DFT results

HSE06 on r²SCAN geometries gives an O atom (bonded to 1 In and 2 Ga; 2.43 Å from the defect) at an O vacancy (charge +2; the missing O was bonded to 3 In and 1 Ga; nearest metals Ga at 2.1 Å, In at 2.3 Å, In at 2.4 Å, In at 2.5 Å and Zn at 3.1 Å) in amorphous InGaZnO4 (remark: such values missed their lab check; a learned potential made the glass; includes a lasting rearrangement of the glass) a NQCC C_Q for ¹⁷O of 7.14 MHz.